First-principles data

* Co3O5 in No. 2: r²SCAN+rVV10 mean atomic volume 8.6 Å³ per atom
* Rb2PdUO5 in No. 123: r²SCAN+rVV10 mean atomic volume 16.0 Å³ per atom
* NaZnP in No. 194: HSEsol mean atomic volume 19.7 Å³ per atom
* AgBi2O2Cl3 in No. 129: r²SCAN+rVV10 mean atomic volume 19.3 Å³ per atom